DFT results

HSE06 on r2SCAN geometries run on Si in Fd-3m, interstitial Ca at the perfect screw dislocation, Burgers vector 1/2⟨110⟩, line along ⟨110⟩, core structure: glide set, reconstructed with a double period, one defect per 15.4 Å of line (remark: not checked against measurements) finished: most stable charge state at the dislocation core with the Fermi level at mid-gap = 1 e, most stable charge state in the bulk with the Fermi level at mid-gap = 2 e, core-site defect level (+2/+1) above bulk Ev = 0.49 eV, charge transition level ε(+2/+1) in the bulk, relative to the VBM = 0.92 eV
ωB97M-V/SMD//B3LYP-D4 run on aqueous SiF₃-OSi(OH)₃ + OH⁻ reaction (Si–O cleavage, SiO₂ cluster model), 4 further explicit waters, etchant at 1 mol/L, an alternative to the lowest path found, associative path (remark: this method missed its lab check; the vibrations don't confirm a saddle) finished: overall free-energy barrier ΔG‡ (25 °C, largest climb from the reactants or any earlier minimum) = 67.2 kJ mol⁻¹
r2SCAN ΔSCF on r2SCAN+rVV10 geometries run on bare GaAs (110) substrate, surface As atom (bonded to 3 Ga, and to Al of the adsorbate; 0.2 Å below the adsorbate-free surface's top heavy atom) beside intact adsorbed AlEt3, coverage 0.74 per nm² (remark: its lab check passed, but had no case like this; partly dissociated, with a bond stretched by over 18%) finished: ΔBE(As 3d5/2) vs. the substrate peak = 0.22 eV, initial-state contribution to the substrate-referenced arsenic 3d5/2 binding-energy shift = 0.05 eV, final-state contribution to the As 3d5/2 core-level shift relative to the substrate peak = 0.17 eV
r2SCAN-D4//ωB97X-D3(BJ) run on gas-phase dissociative ionization e⁻ + Co(EtCp)(OH) → Co(EtCp) + OH⁺ + 2 e⁻ (remark: not checked against measurements) finished: Eth (thermochemical, 0 K) = 17.28 eV